Computed values

1. ionization of [As(H3SiO4)(OH)2] in water to its conjugate base [As(H2SiO4)(OH)2]⁻ and H⁺, ligand, in any protonation state: silicate: ωB97M-V/C-PCM//B3LYP-D4 with no outer waters and a literature proton hydration energy (remark: the same calculation in ωB97M-V/SMD missed its lab check) −log₁₀ Ka (T = 25 °C) 11.5
2. deprotonation of [Pt(C2H3N3)(H2O)3]²⁺ in water to give [Pt(C2H3N3)(OH)(H2O)2]⁺ and H⁺, ligand, in any protonation state: 1,2,4-triazole: ωB97M-V/SMD//B3LYP-D4 with 12 explicit outer waters plus a DLPNO-CCSD(T) correction found without them (remark: the same calculation in ωB97M-V/SMD missed its lab check; the method's mean absolute error on like measurements is 1.9 log units) −log₁₀ Ka (T = 25 °C) 1.8
3. ionization of [Sn(C2O4)(OH)2(H2O)2] in water to its conjugate base [Sn(C2O4)(OH)3(H2O)]⁻ and H⁺, ligand, in any protonation state: oxalate: ωB97M-V/SMD//B3LYP-D4 with 12 explicit outer waters plus a DLPNO-CCSD(T) correction found without them (remark: the same calculation in ωB97M-V/SMD missed its lab check; the method's mean absolute error on like measurements is 1.9 log units) −log₁₀ Ka (T = 25 °C) 1.5
4. deprotonation of [Cr(C5H7O2)(H2O)4]²⁺ in water to give [Cr(C5H7O2)(OH)(H2O)3]⁺ and H⁺, ligand, in any protonation state: acetylacetonate: ωB97M-V/SMD//B3LYP-D4 with 12 explicit outer waters (remark: this method missed its lab check; the method's mean absolute error on like measurements is 1.6 log units) −log₁₀ Ka (T = 25 °C) 3.9, standard reaction Gibbs energy at 25 °C 22.2 kJ mol⁻¹
5. ionization of the monoanion [TaO(H3SiO4)(OH)3(H2O)]⁻ to the dianion [TaO(H2SiO4)(OH)3(H2O)]²⁻ and H⁺ in aqueous media, ligand, in any protonation state: silicate: LC-ωPBE-D3(BJ)/SMD//B3LYP-D4 with no outer waters and a literature proton hydration energy (remark: the same calculation in ωB97M-V/SMD missed its lab check; the method's mean absolute error on like measurements is 4.1 log units) −log₁₀ Ka (T = 25 °C) 15.0
6. deprotonation of [Cr(C2H3O2)(H2O)5]²⁺ in water to give [Cr(C2H3O2)(OH)(H2O)4]⁺ and H⁺, ligand, in any protonation state: acetate: LC-ωPBE-D3(BJ)/SMD//B3LYP-D4 with no outer waters and a literature proton hydration energy (remark: the same calculation in ωB97M-V/SMD missed its lab check; the method's mean absolute error on like measurements is 4.1 log units) −log₁₀ Ka (T = 25 °C) 0.6
7. the aqueous equilibrium [Sr(C2H5O7P2)(H2O)7]⁻ ⇌ [Sr(C2H4O7P2)(H2O)5]²⁻ + 2 H2O + H⁺, ligand, in any protonation state: 1-hydroxyethane-1,1-diphosphonate: LC-ωPBE-D3(BJ)/SMD//B3LYP-D4 with no outer waters and a literature proton hydration energy (remark: the same calculation in ωB97M-V/SMD missed its lab check; the method's mean absolute error on like measurements is 4.1 log units) −log₁₀ Ka (T = 25 °C) 11.8
8. aqueous equilibrium [As(C2H4NO2)(OH)5]⁻ ⇌ [AsO3(C2H4NO2)]²⁻ + 2 H2O + H⁺, ligand, in any protonation state: glycinate: LC-ωPBE-D3(BJ)/SMD//B3LYP-D4 with no outer waters and a literature proton hydration energy (remark: the same calculation in ωB97M-V/SMD missed its lab check; the method's mean absolute error on like measurements is 4.1 log units) −log₁₀ Ka (T = 25 °C) 9.7
9. reaction [Sr(NO3)(H2O)8]⁺ ⇌ [Sr(NO3)(OH)(H2O)6] + H2O + H⁺ in aqueous solution, ligand, in any protonation state: nitrate: PBE0-D3(BJ)/SMD//B3LYP-D4 with no outer waters and a literature proton hydration energy (remark: the same calculation in ωB97M-V/SMD missed its lab check; the method's mean absolute error on like measurements is 4.1 log units) −log₁₀ Ka (T = 25 °C) 18.0
10. the aqueous equilibrium [GeCl(H2O)2]⁺ + H2O ⇌ [GeCl(OH)(H2O)2] + H⁺: DLPNO-CCSD(T)/CBS//B3LYP-D4 plus ωB97M-V/SMD solvation with no outer waters and a literature proton hydration energy (remark: the same calculation in ωB97M-V/SMD missed its lab check; the method's mean absolute error on like measurements is 4.4 log units) −log₁₀ Ka (T = 25 °C) -1.9
11. ionization of the monoanion [Au(C3H3O4)(OH)]⁻ to the dianion [Au(C3H2O4)(OH)]²⁻ and H⁺ in aqueous media, ligand, in any protonation state: malonate: ωB97M-V/SMD//B3LYP-D4 with 12 explicit outer waters plus a DLPNO-CCSD(T) correction found without them (remark: the same calculation in ωB97M-V/SMD missed its lab check; the method's mean absolute error on like measurements is 1.9 log units) −log₁₀ Ka (T = 25 °C) 3.2
12. aqueous deprotonation reaction [Zn(C2H7O7P2)(H2O)4]⁺ → [Zn(C2H6O7P2)(H2O)4] + H⁺, ligand, in any protonation state: 1-hydroxyethane-1,1-diphosphonate: ωB97M-V/SMD//B3LYP-D4 with no outer waters and a literature proton hydration energy (remark: this method missed its lab check; the method's mean absolute error on like measurements is 4.1 log units) −log₁₀ Ka (T = 25 °C) -4.5, standard reaction Gibbs energy at 25 °C -25.5 kJ mol⁻¹
13. ionization of [Ge(C2O4)2(H2O)2] in water to its conjugate base [Ge(C2O4)2(OH)(H2O)]⁻ and H⁺, ligand, in any protonation state: oxalate: ωB97M-V/SMD//B3LYP-D4 with 12 explicit outer waters plus a DLPNO-CCSD(T) correction found without them (remark: the same calculation in ωB97M-V/SMD missed its lab check; the method's mean absolute error on like measurements is 1.9 log units) −log₁₀ Ka (T = 25 °C) 3.3
14. the aqueous equilibrium [Bi(C2H8NO)(OH)(H2O)5]³⁺ ⇌ [Bi(C2H7NO)(OH)(H2O)3]²⁺ + 2 H2O + H⁺, ligand, in any protonation state: ethanolamine: r²SCAN-D4/SMD//B3LYP-D4 with no outer waters and a literature proton hydration energy (remark: the same calculation in ωB97M-V/SMD missed its lab check; the method's mean absolute error on like measurements is 4.0 log units) −log₁₀ Ka (T = 25 °C) -2.8
15. reaction [Zn(CH2N5)(H2O)5]⁺ ⇌ [Zn(CH2N5)(OH)(H2O)3] + H2O + H⁺ in aqueous solution, ligand, in any protonation state: 5-aminotetrazolate: ωB97M-V/SMD//B3LYP-D4 with no outer waters and a literature proton hydration energy (remark: this method missed its lab check; the method's mean absolute error on like measurements is 4.1 log units) −log₁₀ Ka (T = 25 °C) 7.1, standard reaction Gibbs energy at 25 °C 40.5 kJ mol⁻¹